breaking of the Si-N bond by F⁻(aq) in silicon nitride modeled as the cluster SiF3-NHSiF3, 3 further explicit waters, etchant at 1 mol/L, associative path / ωB97M-V/SMD//B3LYP-D4 (remark: this method missed its lab check) / ΔE_elec of TS4 (Si–N cleavage) vs. separated reactants -123.5 kJ mol⁻¹ / electronic energy of the product complex relative to the isolated reactants -144.7 kJ mol⁻¹
the aqueous cleavage of the Si-N bond of SiF3-N(SiH3)2 (a cluster model of silicon nitride) by water, 4 further explicit waters, in pure water, associative path / ωB97M-V/SMD//B3LYP-D4 (remark: this method missed its lab check) / ΔE_elec of TS4 (Si–N cleavage) vs. separated reactants -48.3 kJ mol⁻¹ / electronic energy of the product complex relative to the isolated reactants -84.8 kJ mol⁻¹
the aqueous cleavage of the Si-N bond of Si(NHSiH3)3-NH2 (a cluster model of silicon nitride) by NH2O⁻, 3 further explicit waters, etchant at 1 mol/L, associative path / ωB97M-V/SMD//B3LYP-D4 (remark: this method missed its lab check) / ΔE_elec of TS4 (Si–N cleavage) vs. separated reactants -45.3 kJ mol⁻¹
Si–O bond cleavage in Si(OH)F2-OSiH3 (a cluster model of SiO2) by F⁻ in aqueous solution, 4 further explicit waters, etchant at 1 mol/L, associative path / ωB97M-V/SMD//B3LYP-D4 (remark: this method missed its lab check) / electronic energy of TS4 (H transfer) relative to the separated reactants -37.3 kJ mol⁻¹ / ΔE_elec of adduct IM4 relative to the isolated reactants -54.0 kJ mol⁻¹ / electronic energy of TS5 (Si–O bond cleavage) relative to the separated reactants -52.8 kJ mol⁻¹ / electronic energy of the product complex relative to the isolated reactants -81.7 kJ mol⁻¹